DFT results

## SnPd2Sc(10-10) slab [No. 194], d_slab = 7.7 Å
r2SCAN+SOC results
remark: doubtful: it includes the strain energy of another functional's geometry
specific surface energy: 1.57 J m-2

## InZnScY(110) slab [No. 216], d_slab = 10.0 Å
HSE06 results
theoretical band-gap energy: 0.00 eV

## Ni2GeO4 [Fd-3m], Pb substituting for Ge, 1 in 4
DSH results
theoretical maximum gap around the Fermi energy: 2.735 eV
theoretical HOMO-LUMO energy gap ΔE_HL: 2.735 eV
M_tot per cell: 16 Bohr magnetons
maximum atom-resolved spin moment: 1.820 Bohr magnetons

## Al3Pd2IrY3(10-10) slab [No. 189], d_slab = 18.1 Å
HISS results
E_vac − E_F: 2.98 eV

## YSc2N3 [Cmcm], (100) surface, 17.1 Å film
HSE06 results
theoretical smallest valence-to-conduction band gap at the same k-point: 1.741 eV

## GaAlAuRh2MnTi2 [No. 24]
PBEsol results
density of electronic states g(E) within roughly 0.4 eV on either side of the Fermi level: 0.466 states/eV per atom
Ti2MnRh2AuGa2–Ti2MnRh2AuAl2 mixing energy (P-4m2 endmembers as reference): 0.059 meV/atom

## Pd7La [No. 225]
r2SCAN+SOC results
density of electronic states g(E) within roughly 0.4 eV on either side of the Fermi level: 1.005 states/eV per atom

## scandium oxide fluoride [No. 62], N_O defect, substitution level 1/16
PBEsol results
M_tot per cell: 1 Bohr magnetons
maximum atom-resolved spin moment: 0.691 Bohr magnetons

## ordered Cs0.6Li0.4Br [No. 44]
HSE06 results
theoretical maximum gap around the Fermi energy: 5.454 eV
theoretical HOMO-LUMO energy gap ΔE_HL: 5.454 eV

## RhSbS3 [No. 11], two-dimensional (2D) nanosheet, 3L
LDA results
E_vac − E_F: 5.04 eV

## Y2CN2O2(11-20) slab [No. 164], d_slab = 3.7 Å
optB86b-vdW results
CBM depth below vacuum: 2.11 eV

## ordered Mg0.125Zn0.875S0.875Se0.125 [No. 156], neutral V_Zn defect (site 2 of 7), 48-atom simulation cell
PBEsol results
remark: doubtful: the moment doesn't fit the electron count, so bands are partly filled on this k-mesh
M_tot per cell: 0.620 Bohr magnetons
maximum atom-resolved spin moment: 0.096 Bohr magnetons